compound  space group  case  theory  result
Cs2PtCl2Br2  Pmm2  -  DFT-PBEsol  average volume per atom 38 A^3/atom
In5AlP4Sb2  No. 1  substitutional arsenic on the phosphorus site (AsP) (site 2 of 4), 1 in every 8 substituted  SevenNet-l3i5 (machine-learned potential)  energy of substitution 0.0 eV
Pb3SnSSe3  No. 38  neutral tin on the sulfur site (SnS), relative to the pure elements, supercell of 32 atoms  DFT (r2SCAN)  formation energy 2.6 eV
LuAgTe2  No. 164  substitutional selenium on the tellurium site (SeTe), 1 in every 18 substituted  hybrid DFT (HSE06)  energy of substitution -0.6 eV